With r2SCAN, we obtain for manganese iron boride (MnFeB₃) (Cmcm) an ω_max of 897 1/cm, an average phonon frequency of 460 1/cm, an equivalent Debye temperature for the first phonon frequency moment of 883 K, a widest gap in the phonon density of states of 98 1/cm, a zero-point energy of 85.6 meV/atom and a specific heat c_v at 298 K of 0.582 J/(g K).